First-principles data

r2SCAN+D3(BJ) run on Sn2ReWS6Se2 (Cm) finished: theoretical E_gap = 0.00 eV
HISS run on Sc7Rh2Se2 (Imm2), (010) surface, 21.0 Å film finished: theoretical E_gap = 0.00 eV
PBEsol+DMFT run on (10-10) hexagonal Y2Co3Ge surface (P63/mmc, #194), 9.0 Å thick film finished: theoretical E_gap = 0.00 eV
hybrid DFT (HSE06) run on (11-20) trigonal RaSb2O6 surface (P-31m, #162), 8.0 Å thick film finished: theoretical E_gap = 3.95 eV
HISS run on rhombohedral Sc2Au4ZnGa (R-3m, #166) finished: theoretical E_gap = 0.00 eV
DFT (PBEsol) run on (110) tetragonal CeSiO4 surface (I41/amd, #141), 4.9 Å thick film finished: theoretical E_gap = 1.53 eV
HSE12s run on (110) tetragonal RhPdZnAl surface (P4mm, #99), 8.5 Å thick film finished: theoretical E_gap = 0.00 eV
hybrid DFT (HSE06) run on orthorhombic In3AlGaP5 (C2221, #20) finished: theoretical E_gap = 2.00 eV
DD-RSH-CAM run on monoclinic Si2SO3 (C2, #5) finished: theoretical E_gap = 7.99 eV
DFT (r2SCAN) run on (001) tetragonal PaCl4 surface (I41/amd, #141), 13.1 Å thick film finished: theoretical E_gap = 0.25 eV
DFT (PBEsol) run on (100) orthorhombic Ca2Zn3 surface (Immm, #71), 6.6 Å thick film finished: theoretical E_gap = 0.00 eV
DFT (r2SCAN) run on PbGe5Se6 (P-62m) finished: theoretical E_gap = 0.00 eV
DFT (LDA) run on (100) tetragonal USiS surface (P4/nmm, #129), 9.3 Å thick film finished: theoretical E_gap = 0.00 eV
hybrid DFT (HSE06) run on MgZr2Sn (I4/mmm), (100) surface, 6.5 Å film finished: theoretical E_gap = 0.00 eV
DFT (r2SCAN) run on monoclinic Cd4MgZn3S2Te6 (Cm, #8) finished: theoretical E_gap = 0.89 eV
DFT (PBEsol) run on HfWO4 (I41md) finished: theoretical E_gap = 0.00 eV